formula & system & method & remark & stable defect charge from VBM to CBM of amorphous Si₃N₄ [e] \\
\hline
Si dangling bond (backed by three N) with added H near the interface of SiO2 on Si3N4 (model 2) & 5.4 Å into the amorphous Si3N4 from interface 1 & r2SCAN & one site in one model; shallow levels aren't counted; a lower structure may be missing & 0.00 \\